At the RPBE level, diffusion of the pair of substitutional W and a vacancy on Ni sites along the (011) twin boundary in MnP-type NiSi (remark: not checked against measurements) shows an E_seg relative to the same defect in bulk NiSi (negative = bound) of -0.44 eV.